{"compound": "Hf-Rh-Zn compound Hf₂Rh₂Zn", "space_group": "No. 127", "method": "DFT-r2SCAN", "D_calc [g/cm^3]": 11.98, "average distance from each atom to its closest neighbor [Å]": 2.669, "lattice constant a [Å]": 7.372, "length of lattice vector c [Å]": 3.205, "average distance from the Rh site to its 9 nearest neighbors [Å]": 2.755}
{"compound": "C6H4Br2O2S", "space_group": "Pc", "method": "HSE06+D3", "D_calc [g/cm^3]": 2.324, "average distance from each atom to its closest neighbor [Å]": 1.339, "lattice constant a [Å]": 4.086, "b-axis lattice constant [Å]": 11.30, "length of lattice vector c [Å]": 9.914, "conventional-cell β [degrees]": 110.6}
{"compound": "Ir3Fe", "space_group": "P63/mmc", "measured": "Ir3Fe (chengdeite, Pm-3m): density = 19.3 g/cm³ (X-ray density)", "method": "DFT-PBEsol", "remark": "not the ground state", "D_calc [g/cm^3]": 19.62, "average distance from each atom to its closest neighbor [Å]": 2.621, "lattice constant a [Å]": 5.385, "length of lattice vector c [Å]": 4.263, "average distance from the Ir site to its 12 nearest neighbors [Å]": 2.668}
{"compound": "Zn₄STe₃", "space_group": "No. 215", "method": "DFT-r2SCAN", "D_calc [g/cm^3]": 5.373, "average distance from each atom to its closest neighbor [Å]": 2.490, "lattice constant a [Å]": 5.935, "average distance from the Zn site to its 4 nearest neighbors [Å]": 2.573}